Simulation summary

CrPaF6 in I4/mmm; HSE06 hybrid DFT; magnitude of the largest Cr magnetic moment within atomic spheres 3.15 Bohr magnetons; magnitude of the largest Pa magnetic moment within atomic spheres 0.81 Bohr magnetons
Ac2HgIO8 in C2/m, monoclinic; HSE06 hybrid DFT; magnitude of the largest O magnetic moment within atomic spheres 0.15 Bohr magnetons
RbHg2F8 in C2/m, monoclinic; HSE06 hybrid DFT; magnitude of the largest Hg magnetic moment within atomic spheres 0.18 Bohr magnetons; magnitude of the largest F magnetic moment within atomic spheres 0.12 Bohr magnetons
SrCuMg(PO4)2 in P-1, triclinic; HSE06 hybrid DFT; magnitude of the largest Cu magnetic moment within atomic spheres 0.77 Bohr magnetons
Fe(TeO3)F in P21/c, monoclinic; HSE06 hybrid DFT; magnitude of the largest Fe magnetic moment within atomic spheres 4.03 Bohr magnetons; magnitude of the largest O magnetic moment within atomic spheres 0.11 Bohr magnetons
Sr2MnTaO6 in I4/mmm, tetragonal; HSE06 hybrid DFT; magnitude of the largest Mn magnetic moment within atomic spheres 3.28 Bohr magnetons
Rb3Ba2UO6 in C2/m, monoclinic; HSE06 hybrid DFT; magnitude of the largest U magnetic moment within atomic spheres 0.90 Bohr magnetons
KBaFeF6 in P312, trigonal; HSE06 hybrid DFT; magnitude of the largest Fe magnetic moment within atomic spheres 4.14 Bohr magnetons
AgMoTeO6 in P-31c; HSE06 hybrid DFT; magnitude of the largest Mo magnetic moment within atomic spheres 0.49 Bohr magnetons
Ce2ThN3 in P-3m1, trigonal; HSE06 hybrid DFT; magnitude of the largest Ce magnetic moment within atomic spheres 0.90 Bohr magnetons
CsRb2K2P4 in C2/m, monoclinic; HSE06 hybrid DFT; magnitude of the largest P magnetic moment within atomic spheres 0.10 Bohr magnetons
double perovskite Ba2LuIrO6; HSE06 hybrid DFT; magnitude of the largest Ir magnetic moment within atomic spheres 0.92 Bohr magnetons; magnitude of the largest O magnetic moment within atomic spheres 0.10 Bohr magnetons